crystal	space group	method	Vzz at the N nucleus [×10²¹ V/m²]	η of the EFG at N	unsigned quadrupole coupling constant (QCC) of N [MHz]	highest nuclear quadrupole resonance frequency of nitrogen [MHz]
C16H15NO3	No. 2	r2SCAN+rVV10	-8.69	0.17	4.30	3.41